Formula, System, Functional, Remark, Indium-115 quadrupolar coupling C_Q [MHz], Quadrupolar asymmetry
amorphous InGaZnO4 of low density (5.53 g/cm³), "In atom (bonded to 6 O; to 5 O without the defect; 3.25 Å from the defect) at interstitial H (charge -1; as a hydroxyl; nearest metals Ga at 2.6 Å, Ga at 2.7 Å, Zn at 2.8 Å, In at 2.9 Å and In at 3.0 Å)", r²SCAN, "such values missed their lab check, which had only other elements; a learned potential made the glass; metals trap two of the electrons, and in HSE06 such forms are almost never as stable as charge +1; includes a lasting rearrangement of the glass", 174, 0.81